Solute Y atoms in HfC (Fm-3m) (chemical potentials bounded by the elemental phases or spontaneous vacancy formation, competing compounds not considered) was studied in PBEsol on r2SCAN geometries (remark: the same calculation in r2SCAN missed its lab check; this route is in doubt), where its equilibrium activation energy for diffusion by the Hf vacancy mechanism, relative to its most stable site (Hf-rich limit) equals 12.59 eV and its equilibrium activation energy for diffusion by the Hf vacancy mechanism, relative to its most stable site (C-rich limit) equals 11.37 eV.
Within RPBE on r2SCAN geometries, solute Os atoms in HfB2 (P6/mmm) (chemical potentials bounded by the elemental phases or spontaneous vacancy formation, competing compounds not considered) (remark: the same calculation in r2SCAN missed its lab check; may not be converged with the cell's size; this route is in doubt) is found to have an equilibrium activation energy for diffusion by the Hf vacancy mechanism, relative to its most stable site (Hf-rich limit) of 8.87 eV and an equilibrium activation energy for diffusion by the Hf vacancy mechanism, relative to its most stable site (B-rich limit) of 5.94 eV.